an As1 Cr1 Te1(001) slab (P213) (film thickness 12.5 Å) was studied in DFT (LDA), where its E_vac − E_VBM equals 4.87 eV.

K2PtSb2 (Cmcm) was studied in DFT-PBEsol, where its V/N equals 31.9 Å³/atom.

S8 Sn3 Ti1 (P2/m) was studied in PET-OMAD-S+D3(BJ) (machine-learned potential) (remark: doubtful: it relaxed to a cell whose proportions differ from the given one's by over 8%), where its enthalpy of formation equals -0.77 eV/atom.

Within DFT-r2SCAN, O2 Sr1 Zn1 (P3121) is found to have a direction-averaged hole mass mh (harmonic mean) of 2.453 mₑ.

Within rVV10, Au1 S2 Sb2 (P21/m) (remark: without LO-TO splitting) is found to have a maximum zone-center phonon frequency (no LO-TO splitting) of 264 1/cm.

Within DFT-r2SCAN, neutral N_i in B6 Ce5 Fe2 (R-3m) (relative to the pure elements, supercell of 52 atoms) is found to have an energy of formation of -2.03 eV.

Within DFT-r2SCAN, Y_Nb in ilmenite-type LiNbO3 (1 in every 8 substituted) is found to have a ΔE_sub of 3.04 eV.

Ni3Ga2Al (P-3m1) was studied in DFT-HSE06, where its average DOS within approximately ±0.4 eV of the Fermi level equals 0.297 states/eV per atom.